DFT results

With r2SCAN, we obtain for Al2 B2 Mn3 in No. 65 a γ (most stable face and termination) of 1.45 J/m^2 and an Al fraction of the lowest-energy surface in top view of 91 %.

Calculations on As5 S1 Sc6 in No. 12 with r2SCAN yield a γ (most stable face and termination) of 0.71 J/m^2 and a work function ϕ of the energetically favoured termination of the easiest-to-form crystal face of 3.83 eV.

With r2SCAN, we obtain for Ba2Sc8Mg7Zr16C19 in P-3m1 a γ (most stable face and termination) of 0.38 J/m^2 and a work function ϕ of the energetically favoured termination of the easiest-to-form crystal face of 2.37 eV.

Calculations on BaSrTh2Sc4Pt2Ge2N2 in Pmma with r2SCAN yield a γ (most stable face and termination) of 0.30 J/m^2 and a work function ϕ of the energetically favoured termination of the easiest-to-form crystal face of 1.59 eV.

With r2SCAN, we obtain for CaW4Ru45Os6 in P-6m2 a γ (most stable face and termination) of 1.06 J/m^2 and a work function ϕ of the energetically favoured termination of the easiest-to-form crystal face of 1.95 eV.

With PBEsol, we obtain for Al5 Cs2 Ru12 Sn2 Zr9 in No. 115 a γ (most stable face and termination) of 0.02 J/m^2 and a work function ϕ of the energetically favoured termination of the easiest-to-form crystal face of 1.58 eV.